| crystal | symmetry | method | shortest distance from C to its first shell of neighbours [Å] | longest distance from C to its first shell of neighbours [Å] |
|---|---|---|---|---|
| C4OS5 | Pc | HSE06+D3 | 1.208 | 1.724 |